Computed values

Compound, Case, Method, Remark, Result
surface step RuO(OH)* + H* → RuO* + H2O* on the (0001) face of ruthenium, -, harmonic transition-state theory on optB88-vdW//rev-vdW-DF2, "the same calculation in rev-vdW-DF2 missed its lab check on barriers; the saddle is only one stage's, and another may be higher; DFT didn't follow the whole path; the saddle is mainly another motion than the bond's breaking", "log10 of the forward rate constant in site⁻¹ s⁻¹ at 200 °C and unit coverages 0.4; log10 of the forward rate constant in site⁻¹ s⁻¹ at 300 °C and unit coverages 2.8; log10 of the forward rate constant in site⁻¹ s⁻¹ at 400 °C and unit coverages 4.4; log10 of the reverse rate coefficient in s⁻¹ per surface site at 300 °C, for unit coverages of the reacting species 8.6"
surface dissociation step CH3CHCH2* + * → CH2CHCH2* + H* on Al/Ni-terminated NiAl(110), -, harmonic transition-state theory on optB88-vdW//rev-vdW-DF2, the same calculation in rev-vdW-DF2 missed its lab check on barriers, "base-10 logarithm of the forward reaction rate constant in s⁻¹ at 200 °C 3.4; base-10 logarithm of the forward reaction rate constant in s⁻¹ at 300 °C 5.1; base-10 logarithm of the forward reaction rate constant in s⁻¹ at 400 °C 6.3; log10 of the reverse rate coefficient in s⁻¹ per surface site at 300 °C, for unit coverages of the reacting species 6.3; log₁₀ of the surface reaction probability per collision from the gas phase at 300 °C -8.9"
the reaction BH2N(C(CH3)(NCH3))(CH3)* → Me-amd* + BH2* on Cu(111), "Me-amd: N,N'-dimethylacetamidinate", harmonic transition-state theory on r2SCAN+rVV10//rev-vdW-DF2, the same calculation in rev-vdW-DF2 missed its lab check on barriers, "base-10 logarithm of the forward reaction rate constant in s⁻¹ at 200 °C 2.3; base-10 logarithm of the forward reaction rate constant in s⁻¹ at 300 °C 4.3; base-10 logarithm of the forward reaction rate constant in s⁻¹ at 400 °C 5.7; log10 of the reverse rate coefficient in s⁻¹ per surface site at 300 °C, for unit coverages of the reacting species 11.5; log₁₀ of the surface reaction probability per collision from the gas phase at 300 °C -0.3"
decomposition of adsorbed Mo(NH)F4 to adsorbed MoF4 and NH over the Mo/N-terminated (001) surface of β-Mo2N, -, harmonic transition-state theory on optB88-vdW//rev-vdW-DF2, the same calculation in rev-vdW-DF2 missed its lab check on barriers, "base-10 logarithm of the forward reaction rate constant in s⁻¹ at 200 °C -2.4; base-10 logarithm of the forward reaction rate constant in s⁻¹ at 300 °C 0.3; base-10 logarithm of the forward reaction rate constant in s⁻¹ at 400 °C 2.2; log10 of the reverse rate coefficient in s⁻¹ per surface site at 300 °C, for unit coverages of the reacting species -1.1"
dissociation of adsorbed Si3H8 into adsorbed SiH3SiH2SiH2 and H on the Si-terminated (111) surface of C54-phase TiSi2 with 8.8 preadsorbed Si atoms per nm², surface cell area 1.36 nm², harmonic transition-state theory on RPBE//rev-vdW-DF2, "the reactant is unbound in this method, so this means little", base-10 logarithm of the forward reaction rate constant in s⁻¹ at 200 °C 2.7; base-10 logarithm of the forward reaction rate constant in s⁻¹ at 300 °C 4.3; base-10 logarithm of the forward reaction rate constant in s⁻¹ at 400 °C 5.4
H-transfer step N2H4(ad) + hfac(ad) → NH2NH(ad) + hfacH(ad) on the (211) facet of Rh, "Hhfac: hexafluoroacetylacetone (enol), hfac: hexafluoroacetylacetonate", harmonic transition-state theory on rev-vdW-DF2, this method missed its lab check on barriers; a lower minimum lies just before the saddle, log10 of the forward rate constant in site⁻¹ s⁻¹ at 200 °C and unit coverages 9.3; log10 of the forward rate constant in site⁻¹ s⁻¹ at 300 °C and unit coverages 9.8; log10 of the forward rate constant in site⁻¹ s⁻¹ at 400 °C and unit coverages 10.2
reaction Rh(acac)2* → Rh(acac)* + acac* on Al/Rh-terminated RhAl(110), acac: acetylacetonate, harmonic transition-state theory on rev-vdW-DF2, "this method missed its lab check on barriers; the barrier may be far too high, as the path may not begin at the reactant's lowest pose", "base-10 logarithm of the forward reaction rate constant in s⁻¹ at 200 °C 3.6; base-10 logarithm of the forward reaction rate constant in s⁻¹ at 300 °C 5.7; base-10 logarithm of the forward reaction rate constant in s⁻¹ at 400 °C 7.1; log10 of the reverse rate coefficient in s⁻¹ per surface site at 300 °C, for unit coverages of the reacting species 0.8"
the reaction Al(CH3CH(CH2)CH3)2Br* → Al(CH3CH(CH2)CH3)2* + Br* on Al-terminated Al3Ta(110), -, harmonic transition-state theory on RPBE//rev-vdW-DF2, -, "base-10 logarithm of the forward reaction rate constant in s⁻¹ at 200 °C 11.7; base-10 logarithm of the forward reaction rate constant in s⁻¹ at 300 °C 11.9; base-10 logarithm of the forward reaction rate constant in s⁻¹ at 400 °C 12.0; log10 of the reverse rate coefficient in s⁻¹ per surface site at 300 °C, for unit coverages of the reacting species 11.7; log₁₀ of the surface reaction probability per collision from the gas phase at 300 °C -5.9"
CCHC* → CHC* + C* on Ir(111), -, harmonic transition-state theory on optB88-vdW//rev-vdW-DF2, the same calculation in rev-vdW-DF2 missed its lab check on barriers, "base-10 logarithm of the forward reaction rate constant in s⁻¹ at 200 °C 1.5; base-10 logarithm of the forward reaction rate constant in s⁻¹ at 300 °C 3.7; base-10 logarithm of the forward reaction rate constant in s⁻¹ at 400 °C 5.2; log10 of the reverse rate coefficient in s⁻¹ per surface site at 300 °C, for unit coverages of the reacting species 3.7"
elementary step CH3CO* + * → CH3C* + O* on Mo(111), -, harmonic transition-state theory on rev-vdW-DF2, this method missed its lab check on barriers, "base-10 logarithm of the forward reaction rate constant in s⁻¹ at 200 °C 9.6; base-10 logarithm of the forward reaction rate constant in s⁻¹ at 300 °C 10.2; base-10 logarithm of the forward reaction rate constant in s⁻¹ at 400 °C 10.7; log10 of the reverse rate coefficient in s⁻¹ per surface site at 300 °C, for unit coverages of the reacting species -1.7"
the reaction RuF2* → RuF* + F* on Al-terminated RuAl(100), -, harmonic transition-state theory on RPBE//rev-vdW-DF2, "the barrier may be too low, as DFT didn't follow the whole path; an earlier saddle may be higher", "base-10 logarithm of the forward reaction rate constant in s⁻¹ at 200 °C 12.4; base-10 logarithm of the forward reaction rate constant in s⁻¹ at 300 °C 12.6; base-10 logarithm of the forward reaction rate constant in s⁻¹ at 400 °C 12.7; log10 of the reverse rate coefficient in s⁻¹ per surface site at 300 °C, for unit coverages of the reacting species 5.6"
Al(iPr-amd)I2* dissociation on Al/Co-terminated CoAl(110) (forming AlI2* + iPr-amd*), "iPr-amd: N,N'-diisopropylacetamidinate", harmonic transition-state theory on rev-vdW-DF2, "this method missed its lab check on barriers; an adsorbate has partly split; only an estimate, as no saddle converged; further bonds break past the saddle", base-10 logarithm of the forward reaction rate constant in s⁻¹ at 200 °C -25.7; base-10 logarithm of the forward reaction rate constant in s⁻¹ at 300 °C -19.3; base-10 logarithm of the forward reaction rate constant in s⁻¹ at 400 °C -14.7
decomposition of adsorbed Al(acac)(CH3)2 to adsorbed Al(CH3)2 and an adsorbed acetylacetonate ligand on the Al/Sc-terminated (111) surface of Al3Sc, acac: acetylacetonate, harmonic transition-state theory on r2SCAN+rVV10//rev-vdW-DF2, the same calculation in rev-vdW-DF2 missed its lab check on barriers; an earlier saddle may be higher, "base-10 logarithm of the forward reaction rate constant in s⁻¹ at 200 °C 9.3; base-10 logarithm of the forward reaction rate constant in s⁻¹ at 300 °C 10.0; base-10 logarithm of the forward reaction rate constant in s⁻¹ at 400 °C 10.4; log10 of the reverse rate coefficient in s⁻¹ per surface site at 300 °C, for unit coverages of the reacting species 9.1; log₁₀ of the surface reaction probability per collision from the gas phase at 300 °C 0.0"
the reaction Hf(N(CH3)2)4(NH)* → Hf(N(CH3)2)4* + NH* on Hf/N-terminated HfN(100), -, harmonic transition-state theory on rev-vdW-DF2, this method missed its lab check on barriers; the program warned about an electronic state, "base-10 logarithm of the forward reaction rate constant in s⁻¹ at 200 °C -7.5; base-10 logarithm of the forward reaction rate constant in s⁻¹ at 300 °C -3.9; base-10 logarithm of the forward reaction rate constant in s⁻¹ at 400 °C -1.3; log10 of the reverse rate coefficient in s⁻¹ per surface site at 300 °C, for unit coverages of the reacting species 11.1"
reaction Ti(CH3CH(CH3)O)(CH3C(CH3)O)* → Ti(CH3CH(CH3)O)* + CH3C(CH3)O* on N/Ti-terminated TiN(100), -, harmonic transition-state theory on RPBE//rev-vdW-DF2, -, "base-10 logarithm of the forward reaction rate constant in s⁻¹ at 200 °C -4.9; base-10 logarithm of the forward reaction rate constant in s⁻¹ at 300 °C -1.6; base-10 logarithm of the forward reaction rate constant in s⁻¹ at 400 °C 0.7; log10 of the reverse rate coefficient in s⁻¹ per surface site at 300 °C, for unit coverages of the reacting species 13.1"
CH2CHC(a) → CHCHC(a) + H(a) on the Si-terminated (112) face of the tetragonal polymorph of MoSi2, -, harmonic transition-state theory on RPBE//rev-vdW-DF2, -, "base-10 logarithm of the forward reaction rate constant in s⁻¹ at 200 °C -1.2; base-10 logarithm of the forward reaction rate constant in s⁻¹ at 300 °C 1.3; base-10 logarithm of the forward reaction rate constant in s⁻¹ at 400 °C 3.1; log10 of the reverse rate coefficient in s⁻¹ per surface site at 300 °C, for unit coverages of the reacting species 0.6"